{"compound": "TaWGe", "space_group": "P31m", "system": "Hf substituting for Ta, 1 in 9", "method": "r2SCAN+SOC", "substitutional energy [eV]": -0.7}
{"compound": "Sr3SiO5", "space_group": "P4/ncc", "system": "Ge substitutional on O (GeO) (4-fold site), 1 out of 20", "method": "vdW-DF-cx", "remark": "doubtful: it includes the strain energy of another functional's geometry", "substitutional energy [eV]": 8.6}
{"compound": "rutile-type IrO2", "system": "Nb substitutional on Ir (NbIr), 1 out of 8", "method": "TM", "remark": "doubtful: it includes the strain energy of another functional's geometry", "substitutional energy [eV]": -5.6}
{"compound": "Pd2P", "space_group": "Fm-3m", "system": "Zn substitutional on Pd (ZnPd), 1 out of 16", "method": "PET-OMat-S (machine-learned potential)", "substitutional energy [eV]": 0.7}
{"compound": "Mg7Sb", "space_group": "P-6m2", "system": "Ag substitutional on Mg (AgMg) (site 2 of 3), 1 out of 42", "method": "PET-MAD-S 1.6 (machine-learned potential)", "substitutional energy [eV]": -0.1}
{"compound": "In2Te3", "space_group": "P1", "system": "Sn substitutional on In (SnIn) (4-fold site), 1 out of 14", "method": "rVV10", "substitutional energy [eV]": 0.2}
{"compound": "Mg5Pt6Al", "space_group": "Immm", "system": "Ni substitutional on Pt (NiPt) (13-fold site), 1 out of 12", "method": "HSE06", "remark": "doubtful: it includes the strain energy of another functional's geometry", "substitutional energy [eV]": 1.5}
{"compound": "Pt3Al", "space_group": "Pm-3m", "system": "Cd substitutional on Al (CdAl), 1 out of 8", "method": "PBEsol", "substitutional energy [eV]": 2.2}
{"compound": "hexagonal YGaO3", "space_group": "P6_3cm", "system": "Ta substitutional on Ga (TaGa), 1 out of 6", "method": "PBEsol", "substitutional energy [eV]": -0.7}
{"compound": "Bi2Fe4O9", "space_group": "Pbam", "system": "Cl substituting for O (site 1 of 4), 1 in 18", "method": "MS-B86bl", "remark": "not the ground state; doubtful: it includes the strain energy of another functional's geometry", "substitutional energy [eV]": 1.5}
{"compound": "orthorhombic PtSi", "space_group": "Pnma", "system": "Mg substitutional on Si (MgSi), 1 out of 16", "method": "MS0", "remark": "doubtful: it includes the strain energy of another functional's geometry", "substitutional energy [eV]": -1.0}
{"compound": "ordered Mg0.375Cd0.25Zn0.375Se", "space_group": "Pm", "system": "Ga substitutional on Zn (GaZn) (site 2 of 3), 1 out of 6", "method": "r2SCAN+D3(BJ)-ATM", "substitutional energy [eV]": 1.3}
{"compound": "beta-NbPt3", "system": "Bi substitutional on Nb (BiNb) (site 2 of 2), 1 out of 8", "method": "r2SCAN", "substitutional energy [eV]": 3.2}
{"compound": "Sr3Au4Al2", "space_group": "C2/m", "system": "Ag substitutional on Au (AgAu) (3-fold site), 1 out of 12", "method": "HSE06", "substitutional energy [eV]": 1.0}
{"compound": "SrCa2Cu2", "space_group": "P4/mbm", "system": "Y substitutional on Sr (YSr), 1 out of 6", "method": "r2SCAN+SOC", "remark": "doubtful: it includes the strain energy of another functional's geometry", "substitutional energy [eV]": -0.3}
{"compound": "Hf5Ge3", "space_group": "P6_3/mcm", "system": "In substitutional on Hf (InHf) (8-fold site), 1 out of 20", "method": "HSE06", "substitutional energy [eV]": 2.2}
{"compound": "ordered Mg0.25Zn0.75S0.5Se0.5", "space_group": "P3m1", "system": "Te substitutional on S (TeS) (site 2 of 4), 1 out of 12", "method": "PET-OMat-S (machine-learned potential)", "substitutional energy [eV]": 0.8}
{"compound": "EuI2", "space_group": "Pbca", "system": "Se substituting for I (3-fold site), 1 in 16", "method": "MACE-MPA-0+D3(BJ) (machine-learned potential)", "substitutional energy [eV]": 0.7}
{"compound": "ordered GeS0.125Se0.875", "space_group": "Cm", "system": "As substitutional on Se (AsSe) (site 1 of 5), 1 out of 14", "method": "HSE06", "remark": "doubtful: it includes the strain energy of another functional's geometry", "substitutional energy [eV]": 1.5}
{"compound": "ordered Cd0.25Zn0.75Te", "space_group": "P-4m2", "system": "Sb substitutional on Te (SbTe) (next to 2 Cd and 2 Zn), 1 out of 16", "method": "r2SCAN+rVV10+SOC", "substitutional energy [eV]": 1.4}
{"compound": "MgP2H10O10", "space_group": "P-1", "system": "Ge substitutional on P (GeP), 1 out of 4", "method": "r2SCAN+D3(BJ)", "substitutional energy [eV]": 4.0}
{"compound": "Ag", "system": "Al at a substitutional site (AlAg), 1 out of 27", "method": "HSE06", "substitutional energy [eV]": -0.2}
{"compound": "ordered SrRhGe0.5Si0.5", "space_group": "P4mm", "system": "Eu substitutional on Sr (EuSr) (next to 4 Rh and 4 Si), 1 out of 8", "method": "r2SCAN", "substitutional energy [eV]": -0.2}
{"compound": "Mg2PdBi", "space_group": "P4/mmm", "system": "Zn substitutional on Mg (ZnMg), 1 out of 16", "method": "r2SCAN+SOC", "remark": "doubtful: it includes the strain energy of another functional's geometry", "substitutional energy [eV]": 0.5}
{"compound": "NaAg2TlSe2", "space_group": "P-3m1", "system": "Br substitutional on Se (BrSe), 1 out of 18", "method": "PET-OMAD-S (machine-learned potential)", "substitutional energy [eV]": -0.3}
{"compound": "Sc4HfN4", "space_group": "I4/m", "system": "Zr substitutional on Hf (ZrHf), 1 out of 4", "method": "PET-OMat-S (machine-learned potential)", "substitutional energy [eV]": 0.1}
{"compound": "4H-ZnS", "system": "Hf substitutional on Zn (HfZn) (site 2 of 2), 1 out of 16", "method": "PBEsol", "substitutional energy [eV]": 1.8}
{"compound": "Ca2LaRuO6", "space_group": "Pc", "system": "Na substitutional on Ca (NaCa) (6-fold site), 1 out of 8", "method": "r2SCAN", "remark": "not the ground state", "substitutional energy [eV]": 3.9}
{"compound": "Cu2HgSnTe4", "space_group": "I-42m", "system": "Ge substituting for Te, 1 in 16", "method": "HSE06", "substitutional energy [eV]": 2.1}
{"compound": "Pt2CuAl", "space_group": "P4/mmm", "system": "Fe substituting for Al, 1 in 8", "method": "r2SCAN+rVV10", "substitutional energy [eV]": 1.9}
{"compound": "GdCo9Si2", "space_group": "I4_1/amd", "system": "Fe substitutional on Co (FeCo) (12-fold site), 1 out of 18", "method": "r2SCAN", "remark": "doubtful: it includes the strain energy of another functional's geometry", "substitutional energy [eV]": -0.3}
{"compound": "ordered In0.4Ga0.4Al0.2As", "space_group": "I-4m2", "system": "Mg substitutional on In (MgIn), 1 out of 6", "method": "PBEsol", "remark": "doubtful: it relaxed to a cell whose proportions differ from the given one's by over 8%", "substitutional energy [eV]": 0.1}